Computed values

Calculations on a film of pentatitanium trisilicide (0001) on SrZn2As2(0001) with r²SCAN+rVV10 (remark: this method failed a lab check: work of separation) yield a work of separation of 2.86 J/m².

With r²SCAN+rVV10, we obtain for a film of zirconium(10-11) on sodium lutetium sulfide (0001), coincidence cell 2 (remark: this method failed a lab check: work of separation) a work of separation of 0.517 J/m².

Calculations on a film of MgAl2C2(0001) on tungsten diselenide (0001) with r²SCAN+rVV10 yield a work of separation of 0.612 J/m², a shortest distance across of 2.75 Å and an interface dipole of -0.175 eV.

With r²SCAN+rVV10, we obtain for a film of calcium titanate (001) on zinc tin phosphide (110), coincidence cell 2 a work of separation of 1.21 J/m², a shortest distance across of 2.09 Å and an interface dipole of -1.88 eV.